Simulation summary

Task: estimate the DFT (r2SCAN) result for NbVCP in P-6m2.
Answer: reflectivity for light of wavelength 450 nm 49 %, reflectivity for light of wavelength 550 nm 49 %, reflectivity for light of wavelength 633 nm 54 % and reflectivity for light of wavelength 650 nm 55 %